| crystal | system | method | remark | result |
|---|---|---|---|---|
| amorphous InGaZnO₄ generated with a cooling rate of 270 K/ps | In atom (bonded to 6 O; to 5 O without the defect; 3.85 Å from the defect) at an O vacancy holding one H (charge -1; as H on metal; the missing O was bonded to 1 In and 2 Ga; nearest metals Ga at 1.7 Å, Ga at 1.8 Å, In at 2.5 Å, Ga at 3.4 Å and Zn at 3.4 Å) | DFT (r2SCAN) | not checked against measurements; a learned potential made the glass; metals trap two of the electrons, and in HSE06 such forms are almost never as stable as charge +1; includes a lasting rearrangement of the glass; without the cell's charged background, about 0.2 eV higher per unit of positive charge; with the core hole its sign may differ | initial-state In 1s binding-energy shift (relative to its element's mean in the defect-free film) -0.21 eV; initial-state In 1s binding-energy shift (relative to the same atom without the defect) -0.11 eV |
| amorphous indium-gallium oxide (3:1 In:Ga) | In atom (with a share of the trapped electrons; neighbours O at 2.05, 2.12 and 2.13 Å; nearest metal In at 2.84 Å; 2.87 Å from the defect) at interstitial H (charge -1; as a hydroxyl; nearest metals In at 2.6 Å, In at 2.7 Å, In at 2.8 Å, In at 2.9 Å and In at 3.1 Å) | DFT (r2SCAN) | not checked against measurements; a learned potential made the glass; it may ionize in a larger cell; metals trap two of the electrons, and in HSE06 such forms are almost never as stable as charge +1; without the cell's charged background, about 0.2 eV higher per unit of positive charge; with the core hole its sign may differ | initial-state In 1s binding-energy shift (relative to its element's mean in the defect-free film) 0.27 eV; initial-state In 1s binding-energy shift (relative to the same atom without the defect) 0.36 eV |
| amorphous In-Zn oxide (In:Zn = 1:2) | In atom (with a share of the trapped electrons; neighbours O at 2.12, 2.13, 2.25, 2.40 and 2.57 Å; nearest metal Zn at 2.68 Å; 3.93 Å from the defect) at interstitial H (charge -1; as a hydroxyl; nearest metals Zn at 2.4 Å, In at 2.4 Å, In at 2.8 Å, Zn at 3.0 Å and In at 3.0 Å) | DFT (r2SCAN) | not checked against measurements; a learned potential made the glass; it may ionize in a larger cell; metals trap two of the electrons, and in HSE06 such forms are almost never as stable as charge +1; without the cell's charged background, about 0.2 eV higher per unit of positive charge; with the core hole its sign may differ | initial-state In 1s binding-energy shift (relative to its element's mean in the defect-free film) 0.39 eV; initial-state In 1s binding-energy shift (relative to the same atom without the defect) 0.36 eV |
| amorphous In-Zn oxide (In:Zn = 1:3) | In atom (bonded to 6 O; 2.59 Å from the defect) at an O vacancy (charge +2; the missing O was bonded to 3 In and 1 Zn; nearest metals In at 2.0 Å, In at 2.2 Å, In at 2.6 Å, Zn at 2.8 Å and Zn at 2.9 Å) | DFT (r2SCAN) | not checked against measurements; a learned potential made the glass; includes a lasting rearrangement of the glass; without the cell's charged background, about 0.2 eV higher per unit of positive charge; with the core hole its sign may differ | initial-state In 1s binding-energy shift (relative to its element's mean in the defect-free film) -0.08 eV; initial-state In 1s binding-energy shift (relative to the same atom without the defect) -0.15 eV |
| amorphous InGaZnO_x (In/Ga/Zn molar ratio 3/1/2) | In atom (bonded to 5 O; 3.57 Å from the defect) at an O vacancy holding one H (charge +1; as H on metal; the missing O was bonded to 2 In, 1 Ga and 1 Zn; nearest metals Zn at 2.0 Å, In at 2.1 Å, Ga at 2.3 Å, In at 2.5 Å and Zn at 3.2 Å) | DFT (r2SCAN) | not checked against measurements; a learned potential made the glass; without the cell's charged background, about 0.2 eV higher per unit of positive charge; with the core hole its sign may differ | initial-state In 1s binding-energy shift (relative to its element's mean in the defect-free film) 0.55 eV; initial-state In 1s binding-energy shift (relative to the same atom without the defect) 0.14 eV |
| amorphous InGaZnO_x (In/Ga/Zn molar ratio 1/2/1) | In atom (bonded to 6 O; 3.46 Å from the defect) at an O vacancy (charge 0; the missing O was bonded to 1 Ga and 3 Zn; nearest metals Zn at 1.5 Å, Zn at 1.6 Å, Zn at 1.6 Å, Ga at 2.7 Å and In at 3.5 Å) | DFT (r2SCAN) | not checked against measurements; a learned potential made the glass; with the core hole its sign may differ | initial-state In 1s binding-energy shift (relative to its element's mean in the defect-free film) -0.63 eV; initial-state In 1s binding-energy shift (relative to the same atom without the defect) -0.11 eV |
| amorphous InGaZnO_x (In/Ga/Zn molar ratio 4/1/1) | In atom (bonded to 6 O; 2.93 Å from the defect) at an O vacancy holding two H (charge +2; as one H on metal and a hydroxyl; the missing O was bonded to 3 In and 1 Ga; nearest metals In at 2.2 Å, In at 2.2 Å, In at 2.3 Å, Ga at 2.4 Å and In at 3.1 Å) | DFT (r2SCAN) | not checked against measurements; a learned potential made the glass; without the cell's charged background, about 0.2 eV higher per unit of positive charge; with the core hole its sign may differ | initial-state In 1s binding-energy shift (relative to its element's mean in the defect-free film) 0.19 eV; initial-state In 1s binding-energy shift (relative to the same atom without the defect) 0.15 eV |
| amorphous InGaZnO_x (In/Ga/Zn molar ratio 1/1/4) | In atom (with a share of the trapped electrons; neighbours O at 2.17, 2.20, 2.23, 2.27 and 2.57 Å; nearest metal Ga at 2.82 Å; 1.77 Å from the defect) at an O vacancy (charge 0; the missing O was bonded to 1 In, 1 Ga and 1 Zn; nearest metals Ga at 1.4 Å, In at 1.8 Å, Zn at 2.5 Å, In at 3.5 Å and In at 3.5 Å) | DFT (r2SCAN) | not checked against measurements; a learned potential made the glass; with the core hole its sign may differ | initial-state In 1s binding-energy shift (relative to its element's mean in the defect-free film) 0.19 eV; initial-state In 1s binding-energy shift (relative to the same atom without the defect) 0.45 eV |
| amorphous In2O3 | In atom (bonded to 6 O; to 5 O without the defect; 2.63 Å from the defect) at interstitial H (charge -1; as a hydroxyl; nearest metals In at 2.6 Å, In at 2.7 Å, In at 2.8 Å, In at 2.9 Å and In at 2.9 Å) | DFT (r2SCAN) | not checked against measurements; a learned potential made the glass; it may ionize in a larger cell; metals trap two of the electrons, and in HSE06 such forms are almost never as stable as charge +1; includes a lasting rearrangement of the glass; without the cell's charged background, about 0.2 eV higher per unit of positive charge; with the core hole its sign may differ | initial-state In 1s binding-energy shift (relative to its element's mean in the defect-free film) 0.24 eV; initial-state In 1s binding-energy shift (relative to the same atom without the defect) -0.03 eV |
| amorphous indium-gallium oxide (1:1 In:Ga) | In atom (bonded to 5 O; 3.17 Å from the defect) at interstitial H (charge -1; as a hydroxyl; nearest metals Ga at 2.5 Å, In at 2.6 Å, Ga at 2.8 Å, In at 3.2 Å and In at 3.3 Å) | DFT (r2SCAN) | not checked against measurements; a learned potential made the glass; metals trap two of the electrons, and in HSE06 such forms are almost never as stable as charge +1; without the cell's charged background, about 0.2 eV higher per unit of positive charge; with the core hole its sign may differ | initial-state In 1s binding-energy shift (relative to its element's mean in the defect-free film) 0.38 eV; initial-state In 1s binding-energy shift (relative to the same atom without the defect) 0.15 eV |
| amorphous InGaZnO_x (In/Ga/Zn molar ratio 4/2/3) | In atom (bonded to 5 O and 1 H; to 6 O without the defect; 1.97 Å from the defect) at an O vacancy holding one H (charge +1; as H on metal; the missing O was bonded to 2 In and 1 Ga; nearest metals Ga at 1.7 Å, In at 2.2 Å, In at 2.3 Å, Zn at 2.7 Å and Zn at 3.5 Å) | DFT (r2SCAN) | not checked against measurements; a learned potential made the glass; without the cell's charged background, about 0.2 eV higher per unit of positive charge; with the core hole its sign may differ | initial-state In 1s binding-energy shift (relative to its element's mean in the defect-free film) 0.42 eV; initial-state In 1s binding-energy shift (relative to the same atom without the defect) 0.41 eV |
| amorphous indium-zinc oxide (1:1 In:Zn) | In atom (bonded to 6 O; 3.78 Å from the defect) at interstitial H (charge -1; as H on metal; nearest metals In at 2.0 Å, In at 2.0 Å, Zn at 2.8 Å, In at 2.9 Å and In at 3.8 Å) | DFT (r2SCAN) | not checked against measurements; a learned potential made the glass; usually not the lowest form at this charge; without the cell's charged background, about 0.2 eV higher per unit of positive charge; with the core hole its sign may differ | initial-state In 1s binding-energy shift (relative to its element's mean in the defect-free film) -0.21 eV; initial-state In 1s binding-energy shift (relative to the same atom without the defect) 0.00 eV |
| amorphous In-Ga-Zn oxide (In:Ga:Zn = 3:1:1) | In atom (with a share of the trapped electrons; neighbours O at 2.19, 2.20, 2.23 and 2.24 Å; nearest metal In at 2.99 Å; 1.92 Å from the defect) at an O vacancy holding one H (charge -1; as H on metal; the missing O was bonded to 3 In; nearest metals In at 1.8 Å, In at 1.9 Å, In at 2.1 Å, Ga at 3.5 Å and In at 3.7 Å) | DFT (r2SCAN) | not checked against measurements; a learned potential made the glass; it may ionize in a larger cell; metals trap two of the electrons, and in HSE06 such forms are almost never as stable as charge +1; without the cell's charged background, about 0.2 eV higher per unit of positive charge; with the core hole its sign may differ | initial-state In 1s binding-energy shift (relative to its element's mean in the defect-free film) 0.14 eV; initial-state In 1s binding-energy shift (relative to the same atom without the defect) -0.04 eV |
| amorphous In-Ga-Zn oxide (In:Ga:Zn = 1:1:2) | In atom (bonded to 6 O; 2.53 Å from the defect) at an O vacancy (charge +2; the missing O was bonded to 2 In and 2 Zn; nearest metals In at 2.0 Å, Zn at 2.4 Å, In at 2.5 Å, Zn at 3.2 Å and Zn at 3.3 Å) | DFT (r2SCAN) | not checked against measurements; a learned potential made the glass; includes a lasting rearrangement of the glass; without the cell's charged background, about 0.2 eV higher per unit of positive charge; with the core hole its sign may differ | initial-state In 1s binding-energy shift (relative to its element's mean in the defect-free film) -0.16 eV; initial-state In 1s binding-energy shift (relative to the same atom without the defect) -0.18 eV |
| amorphous In-Ga-Zn oxide (In:Ga:Zn = 2:2:1) | In atom (neighbours O at 2.10, 2.11, 2.15, 2.16, 2.29 and 2.41 Å; nearest metal In at 3.15 Å), defect-free, quenched sample 8 | DFT (r2SCAN) | not checked against measurements; a learned potential made the glass | initial-state In 1s binding-energy shift (relative to its element's mean in the defect-free film) -0.24 eV |
| amorphous InGaZnO_x (In/Ga/Zn molar ratio 10/1/1) | In atom (bonded to 5 O; 3.59 Å from the defect) at an O vacancy holding one H (charge +1; as H on metal; the missing O was bonded to 3 In; nearest metals In at 1.9 Å, In at 2.2 Å, In at 2.8 Å, In at 3.3 Å and In at 3.6 Å) | DFT (r2SCAN) | not checked against measurements; a learned potential made the glass; without the cell's charged background, about 0.2 eV higher per unit of positive charge; with the core hole its sign may differ | initial-state In 1s binding-energy shift (relative to its element's mean in the defect-free film) 0.18 eV; initial-state In 1s binding-energy shift (relative to the same atom without the defect) 0.11 eV |
| amorphous InGaZnO_x (In/Ga/Zn molar ratio 2/1/3) | In atom (bonded to 5 O and 1 H; to 5 O without the defect; 2.07 Å from the defect) at an O vacancy holding two H (charge 0; as two H on metals; the missing O was bonded to 1 In and 2 Zn; nearest metals Zn at 2.2 Å, In at 2.2 Å, Zn at 2.4 Å, In at 2.9 Å and Zn at 3.2 Å) | DFT (r2SCAN) | not checked against measurements; a learned potential made the glass; with the core hole its sign may differ | initial-state In 1s binding-energy shift (relative to its element's mean in the defect-free film) 0.04 eV; initial-state In 1s binding-energy shift (relative to the same atom without the defect) -0.10 eV |
| amorphous InGaZnO_x (In/Ga/Zn molar ratio 5/1/3) | In atom (bonded to 5 O; 3.70 Å from the defect) at an O vacancy holding two H (charge +2; as one H on metal and a hydroxyl; the missing O was bonded to 3 In and 1 Ga; nearest metals Ga at 1.8 Å, In at 2.3 Å, In at 2.3 Å, In at 2.3 Å and In at 3.5 Å) | DFT (r2SCAN) | not checked against measurements; a learned potential made the glass; without the cell's charged background, about 0.2 eV higher per unit of positive charge; with the core hole its sign may differ | initial-state In 1s binding-energy shift (relative to its element's mean in the defect-free film) -0.12 eV; initial-state In 1s binding-energy shift (relative to the same atom without the defect) -0.04 eV |
| amorphous InGaZnO_x (In/Ga/Zn molar ratio 2/1/1) | In atom (bonded to 6 O; 3.41 Å from the defect) at interstitial H (charge -1; as H on metal; nearest metals Zn at 1.6 Å, In at 2.1 Å, Ga at 2.7 Å, Zn at 2.8 Å and In at 3.2 Å) | DFT (r2SCAN) | not checked against measurements; a learned potential made the glass; usually not the lowest form at this charge; without the cell's charged background, about 0.2 eV higher per unit of positive charge; with the core hole its sign may differ | initial-state In 1s binding-energy shift (relative to its element's mean in the defect-free film) -0.06 eV; initial-state In 1s binding-energy shift (relative to the same atom without the defect) 0.02 eV |
| amorphous In-Ga oxide (In:Ga = 1:2) | In atom (bonded to 5 O; to 6 O without the defect; 3.98 Å from the defect) at an O vacancy holding one H (charge -1; as H on metal; the missing O was bonded to 1 In and 3 Ga; nearest metals In at 2.0 Å, Ga at 2.1 Å, Ga at 2.2 Å, Ga at 2.4 Å and Ga at 3.2 Å) | DFT (r2SCAN) | not checked against measurements; a learned potential made the glass; metals trap two of the electrons, and in HSE06 such forms are almost never as stable as charge +1; without the cell's charged background, about 0.2 eV higher per unit of positive charge; with the core hole its sign may differ | initial-state In 1s binding-energy shift (relative to its element's mean in the defect-free film) 0.00 eV; initial-state In 1s binding-energy shift (relative to the same atom without the defect) -0.06 eV |
| amorphous InGaZnO_x (In/Ga/Zn molar ratio 1/3/6) | In atom (bonded to 4 O; to 5 O without the defect; 2.69 Å from the defect) at an O vacancy holding two H (charge +2; as one H on metal and a hydroxyl; the missing O was bonded to 1 In, 1 Ga and 1 Zn; nearest metals Ga at 2.1 Å, Zn at 2.5 Å, In at 2.7 Å, Zn at 3.3 Å and Ga at 3.5 Å) | DFT (r2SCAN) | not checked against measurements; a learned potential made the glass; without the cell's charged background, about 0.2 eV higher per unit of positive charge; with the core hole its sign may differ | initial-state In 1s binding-energy shift (relative to its element's mean in the defect-free film) 0.55 eV; initial-state In 1s binding-energy shift (relative to the same atom without the defect) 0.64 eV |
| amorphous indium-zinc oxide (5:1 In:Zn) | In atom (bonded to 6 O; 3.87 Å from the defect) at an O vacancy (charge 0; the missing O was bonded to 3 In and 1 Zn; nearest metals In at 1.8 Å, Zn at 2.4 Å, In at 2.6 Å, In at 2.7 Å and In at 3.0 Å) | DFT (r2SCAN) | not checked against measurements; a learned potential made the glass; it may ionize in a larger cell; with the core hole its sign may differ | initial-state In 1s binding-energy shift (relative to its element's mean in the defect-free film) 0.02 eV; initial-state In 1s binding-energy shift (relative to the same atom without the defect) 0.15 eV |